crystal & symmetry & case & method & remark & result \\
\hline
Ag-decorated Σ11 (113)[1-10] STGB of FCC Rh & - & areal solute density 1.19 atoms/nm² & PBEsol & the same calculation in r2SCAN missed its lab check & segregation energy from its most stable site in bulk Rh (negative if bound) (most stable site) -0.35 eV \\
3C-SiC(001) (2×1), H-covered apart from the site & - & reaction H(g) + CH3* → CH4(g) (abstraction by a radical) at a surface Si atom, neighbouring Si site occupied by H, cell area 1.52 nm² & transition-state theory on r2SCAN+rVV10 & this method missed its lab check on barriers; a higher saddle may lie on the way; the surface has already gained unpaired spins & log10 of the rate constant of crossing the barrier in s⁻¹ (from the adsorbed state, 1100 °C) 9.2; log10 of the rate constant of crossing the barrier in s⁻¹ (from the adsorbed state, 1350 °C) 10.0; log10 of the rate constant of crossing the barrier in s⁻¹ (from the adsorbed state, 1600 °C) 10.6 \\
amorphous InGaO_x (In/Ga = 1/5) & - & O atom (bonded to 3 Ga; 2.42 Å from the defect) (the higher in coupling of 2 such) at an O vacancy with two H 4.2 and 7.2 Å away (charge +2; as one H on metal and a hydroxyl; the missing O was bonded to 3 Ga; the metals nearest to the vacant site are Ga at 1.9 Å, Ga at 2.2 Å, Ga at 2.3 Å, Ga at 3.0 Å and Ga at 3.0 Å) & LAK on r2SCAN geometries & such values missed their lab check; a learned potential made the glass & quadrupole coupling C_Q of ¹⁷O 5.29 MHz \\
rutile titanium(IV) oxide & P42/mnm, No. 136 & technetium incorporated on the titanium sublattice, net magnetization 2 μB (q = +1), 3 μB (q = 0) & r2SCAN + one-dimensional multiphonon theory with HSE06 coupling & depends on the cell's size; the host also self-traps holes; from an extrapolated curve; depends on where the coupling is taken; such values missed their lab check badly, and real capture can be far faster & direct multiphonon capture cross-section at 300 K (hole capture at charge 0) 6.8e-19 cm² \\
H abstraction from CH3CH(CH3)OH* forming CH3CH(CH2)OH* and H* on Mo(110) functionalized with 2.3 acac per nm² & - & 1.75 nm² cell, acac: acetylacetonate & rev-vdW-DF2 & the layer has a lower arrangement that the search missed & C-H distance in the transition state (breaking bond) 1.48 Å; magnitude of the transition state's imaginary frequency (rigid slab) 1082 cm-1; net Bader charge on the adsorbate in the transition state -0.40 e; zero-point correction to the forward barrier -0.18 eV \\
the reaction Ir(C2H4)2(acac)* → Ir(C2H4)(acac)* + C2H4* on Ir(111) precovered with 6.2 CH3 per nm² & - & 1.61 nm² cell, acac: acetylacetonate & optB88-vdW//rev-vdW-DF2 & the same calculation in rev-vdW-DF2 missed its lab check on clean surfaces' barriers; a lower path may have been missed; no saddle was found on the path & energy of the proposed path's top above the adsorbed reactant 1.95 eV; energy of the proposed path's top relative to the gas-phase reactant 0.97 eV \\
TaN (tantalum(III) nitride) & P-62m, No. 189 & vacancy-assisted cadmium migration, substitutional on the Ta site, paired with V_Ta & RPBE on r2SCAN geometries & the same calculation in r2SCAN missed its lab check; may not be converged with the cell's size & activation energy of diffusion at a fixed vacancy concentration 4.23 eV \\
hydroxylated α-Al2O3(0001) slab carrying 15.3 bridging OH groups per square nanometre & - & reaction O-SiH2(NEt2)* + H2O → O-SiH2(OH)* + HNEt2 (co-reactant's ligand exchange; following O-H* + SiH2(NEt2)2 → O-SiH2(NEt2)* + HNEt2; the grafted Si is bonded to one O of the surface), A_cell = 1.37 nm² & transition-state theory on r2SCAN+rVV10 & this method missed its lab check on barriers; a higher saddle may lie on the way & log10 of the rate of crossing the barrier in s⁻¹ (from the gas at 1 Torr, per free site, 100 °C) -13.5; log10 of the rate of crossing the barrier in s⁻¹ (from the gas at 1 Torr, per free site, 200 °C) -10.2; log10 of the rate of crossing the barrier in s⁻¹ (from the gas at 1 Torr, per free site, 300 °C) -8.1; log10 of the rate of crossing the barrier in s⁻¹ (from the gas at 1 Torr, per free site, 400 °C) -6.5; log10 of the rate constant of crossing the barrier in s⁻¹ (from the adsorbed state, 100 °C) -11.8; log10 of the rate constant of crossing the barrier in s⁻¹ (from the adsorbed state, 200 °C) -6.8 \\
Si–O bond cleavage of SiH(CH3)2–OSiH3 by HF together with H3O⁺ in aqueous solution (cluster model of a silylated oxide or low-k dielectric film) & - & direct mechanism with no adduct intermediate, 3 additional explicit waters, preformed etchant complex at 1 mol/L & PBE0-D3(BJ)/SMD//B3LYP-D4 & this method missed its lab check & Gibbs energy of the reactant complex relative to the separated reactants (25 °C) 27.1 kJ/mol; Gibbs energy of the transition state relative to the separated reactants (Si-F forms, Si-O breaks and 2 H transfers, 25 °C) 74.5 kJ/mol; Gibbs energy of the product complex relative to the separated reactants (25 °C) 16.0 kJ/mol \\
amorphous AlOF & - & ligand transfer F* + SiCl(CH3)3 → Cl* + SiF(CH3)3, which hands Cl to a top Al atom (originally bonded to 4 F and 2 O), 1.39 nm² slab cell & rev-vdW-DF2//r2SCAN+rVV10 & r2SCAN+rVV10 missed its lab check on barriers; one site of one small amorphous model; the starting site has a lower form & activation barrier (from the adsorbed state) 1.05 eV; transition-state energy (relative to the separated reactants) 0.49 eV; reverse barrier (from the adsorbed products) 1.65 eV \\
freestanding (010)-oriented ZrO2 thin film 6 cation layers thick, cut from the ferroelectric orthorhombic Pca2_1 phase & - & c-polar, 2×1 surface cell (54 Å²), clean faces, 2 La_Zr + 1 V_O, in the middle of the film & r2SCAN+rVV10 & not checked against measurements; the doped film is only metastable & mean change on doping in the bond vectors of cation layer 1 (counted from the surface, mean of both faces) 0.08 Å; mean change on doping in the bond vectors of cation layer 2 (counted from the surface, mean of both faces) 0.25 Å; mean change on doping in the bond vectors of cation layer 3 (counted from the surface, mean of both faces) 0.38 Å \\
As2Se3 (diarsenic triselenide) & C2/m, No. 12 & nickel in an interstitial position & HSE06 & a lower state may be missing; this method missed its lab check on levels & zero phonon line (hole capture at charge +1) 0.55 eV \\
aqueous cleavage of the Si-O bond of Si(OSi(OH)3)(OH)2-OSi(OH)3 (a cluster model of SiO2) by water (helped by H3PO4) & - & 3 additional explicit water molecules, 1 M etchant, associative mechanism & ωB97M-V/SMD//B3LYP-D4 & this method missed its lab check & electronic energy of the reactant complex relative to the separated reactants -75.9 kJ/mol; electronic energy of the first transition state relative to the separated reactants (Si-O forms) -23.2 kJ/mol; electronic energy of the intermediate relative to the separated reactants (adduct) -25.4 kJ/mol; electronic energy of the second transition state relative to the separated reactants (Si-O breaks and 2 H transfers) -1.3 kJ/mol; electronic energy of the product complex relative to the separated reactants -50.2 kJ/mol \\
monoclinic zirconium(IV) oxide & - & selenium incorporated on the oxygen sublattice, 4e site, 3 Zr + 1 O neighbors, mean distance 2.21 Å & HSE06 & a charge may not be stable; the host's gap may be too narrow & transition level above valence band (0/-2) 5.26 eV; transition level below conduction band (0/-2) 0.03 eV \\
reaction Ru(EtCp)2* → Ru(cyclo[C(CH2CH3)CCHCHCH])(EtCp)* + H* on Ru(10-15) precovered with 5.9 NH per nm² & - & slab cell with a surface area of 1.69 nm² & harmonic transition-state theory on rev-vdW-DF2 & this method missed its lab check on clean surfaces' barriers; the layer rearranges into a higher form than its reference, and a lower one may exist; an adsorbate's ring lies on the surface, and has nearly left its metal; an adsorbed state may be short-lived; the search may have missed a lower arrangement of the layer; the barrier may be too low, as DFT didn't follow the whole path; may be too fast, as any rise to the separated fragments isn't counted & log10 of the forward rate constant in s⁻¹ (200 °C) 10.5; log10 of the forward rate constant in s⁻¹ (300 °C) 11.0; log10 of the forward rate constant in s⁻¹ (400 °C) 11.3 \\
4H-SiC (P63mc) doped with thallium to 1.3×10²¹ cm⁻³ (2.78% of the carbon sites) & - & neutral dopant in a periodic supercell, hexagonal site with 4 Si neighbors, undoped r2SCAN lattice parameters, 3m site symmetry, without SOC & r2SCAN & not checked against measurements; another form is close in energy, and other methods may prefer it & shift on doping of the lowest level into which the valence band edge splits (majority spin) -0.183 eV; spectral weight of the lowest level into which the valence band edge splits (majority spin) 81 %; shift on doping of the second-lowest level into which the valence band edge splits (majority spin) 2.003 eV; spectral weight of the second-lowest level into which the valence band edge splits (majority spin) 10 % \\